Simulation summary

crystal, symmetry, case, functional, remark, result, experimental value
Cs2Hg2ZnTe4, "Ibam, No. 72", -, r²SCAN+rVV10, -, density 6.27 g/cm³; energy above competing phases -3 meV/atom; cohesive energy 2.35 eV/atom, -
Pd5Au2O8, "C222, No. 21", -, DFT (r2SCAN), -, formation energy -0.42 eV/atom, -
spinel ZnCo2O4, -, temperature: 300, hybrid DFT (HSE06), -, lattice thermal conductivity along c at 300 K by the Boltzmann equation in HSE06 65.35 W/(m K), -
Bi2SnTe4, "R-3m, No. 166", (0001) surface plane, r²SCAN+rVV10, -, surface energy 0.14 J/m2, -
AlSi8As, "Pmn2_1, No. 31", -, r²SCAN+rVV10, -, shear modulus 62 GPa; Young's modulus 151 GPa, -
Tl2Ga4Te9, "P4/m, No. 83", -, "r²SCAN, of the electrons alone, at long wavelengths", -, refractive index 3.481; birefringence 0.270, -
BaAg4Al, "P-6m2, No. 187", -, DFT (r2SCAN), -, formation energy -0.16 eV/atom, -
Cs2AgAl3Te6, "C2/c, No. 15", temperature: 300, DFT (r2SCAN), -, lattice thermal conductivity along c at 300 K by the Boltzmann equation in r2SCAN 0.25 W/(m K), -
Ti3Cu, "Pm-3n, No. 223", (111) surface plane, DFT (PBEsol), -, surface energy 2.26 J/m2, -
HgCd3GeTe6, "C2, No. 5", -, hybrid DFT (HSE06), -, computed band gap 1.36 eV, -
Cu6SnSb, P-6m2, -, DFT (r2SCAN), -, formation energy 0.06 eV/atom, -
AlSiP, Pmn21, -, "HSE06 with spin-orbit coupling where it matters, averaged at 300 K, over all directions", -, mean hole mass in HSE06 0.36 mₑ, -
AlSi4C4N, "P3m1, No. 156", -, DFT (r2SCAN), -, computed band gap 1.90 eV, -
WSi12As6, "P-1, No. 2", (001) surface plane, DFT (r2SCAN), -, surface energy 0.03 J/m2, -
cubic InN, -, -, DFT (r2SCAN), -, formation energy -0.09 eV/atom, InN (P63mc): formation enthalpy = -4.8 kcal/mol (298 K)
CdI2-type NiO2, -, "temperature: 600, bands: hse06, carriers: electrons, doping: 19", perturbation theory (r²SCAN+U), -, "electronic permittivity, as AMSET was given it 9.0", -
(NO)(BF4), "P2_12_12_1, No. 19", -, r²SCAN+D3, -, net magnetic moment 0.00 μB/atom, -
CaLaNd2Te4, "P4/mmm, No. 123", -, DFT (r2SCAN), 4f moments left out, net magnetic moment 0.00 μB/atom, -
Zr2Mo2SiC3, "P6_3/mmc, No. 194", -, DFT (PBEsol), -, volume 12.5 Å³/atom, -
SnWMo2O8, "C2/m, No. 12", -, DFT (r2SCAN), -, density 7.62 g/cm³; energy above competing phases 25 meV/atom; cohesive energy 5.81 eV/atom, -
BaPd5Sb4, "C2/m, No. 12", (11-1) surface plane, DFT (r2SCAN), -, surface energy 0.59 J/m2, -
GaZrNbO6, I-4, -, DFT (r2SCAN), -, volume 11.5 Å³/atom, -
LiSrYH4F2, "I4mm, No. 107", -, "r²SCAN, without spin-orbit coupling, over all directions", -, mean electron effective mass 0.89 m_e, -
Cs2W6Br3Cl11, "R3, No. 146", -, DFT (r2SCAN), -, shear modulus 3 GPa; Young's modulus 8 GPa, -
MnScAsO6, P312, temperature: 300, r²SCAN+U, without scattering by spins, lattice thermal conductivity in its best direction at 300 K by the Boltzmann equation in r2SCAN+U 20.15 W/(m K); mean lattice thermal conductivity with one isotope of each element at 300 K by the Boltzmann equation in r2SCAN+U 17.59 W/(m K); lattice thermal conductivity along a at 300 K by the Boltzmann equation in r2SCAN+U 20.15 W/(m K); lattice thermal conductivity along b at 300 K by the Boltzmann equation in r2SCAN+U 20.15 W/(m K); lattice thermal conductivity along c at 300 K by the Boltzmann equation in r2SCAN+U 12.42 W/(m K), -
CaAs2O6, P-31m, (10-12) surface, DFT (r2SCAN), -, surface energy 0.95 J/m2, -
IrOs2Te6, Pnma, -, DFT (r2SCAN), -, bulk modulus 112 GPa, -
ScAl9N10, "P3m1, No. 156", -, DFT (r2SCAN), -, shear modulus 124 GPa; Young's modulus 308 GPa, -
Na2ZnPbSn4, "P1, No. 1", "temperature: 600, bands: hse06, doping: 19", "Boltzmann transport at a constant relaxation time (r²SCAN's bands fitted to HSE06's, with spin-orbit coupling)", -, Seebeck coefficient with 10¹⁹ electrons per cm³ at 600 K from the bands alone -367 μV/K; conductivity mass with 10¹⁹ electrons per cm³ at 600 K 0.37 mₑ; complexity factor with 10¹⁹ electrons per cm³ at 600 K 4.0; peak power factor with electrons at 600 K for 10 fs 38.4 μW/(cm K²); peak power factor with electrons at 600 K for 10 fs along the best axis 49.4 μW/(cm K²); ratio of the best axis's peak power factor with electrons at 600 K to the worst axis's at that doping 1.6, -
ScAsS, "P3m1, No. 156", -, DFT (r2SCAN), -, formation energy -1.46 eV/atom, -
HgSnS, "P2_1/m, No. 11", -, r²SCAN+rVV10, -, formation energy -0.26 eV/atom, -
In3AsSe3, Cm, (010) surface, r²SCAN+rVV10, -, surface energy 0.55 J/m2, -